First-principles data

Compound	Space group	Method	Result
NH4SnBr3	P21	r²SCAN+rVV10	nearest neighbours (N–H) 1.02 Å; nearest neighbours (H–Br) 2.39 Å; nearest neighbours (Sn–Br) 2.80 Å
triclinic C12H17N3O2	P-1, no. 2	r²SCAN+rVV10 shifted to the HSE06 gap	onset of direct absorption at 1 per μm 3.72 eV; calculated onset above band gap 0.03 eV; onset of direct absorption at 10 per μm 3.77 eV; direct absorption at 589 nm 0.00 per μm; efficiency of an ideal solar cell 0.5 μm thick by direct absorption 0.5 %
triclinic CsBi2Br7	P-1, no. 2	r²SCAN+rVV10 shifted to the HSE06 gap	refractive index at long wavelengths 2.16; electronic permittivity 4.65; refractive index at 589 nm 2.27; birefringence at long wavelengths 0.031; birefringence at 589 nm 0.033; Abbe number 13
monoclinic Sr5In	C2/m, no. 12	DFT-r2SCAN	resistivity times mean free path along worst axis 93.8 ×10⁻¹⁶ Ω m²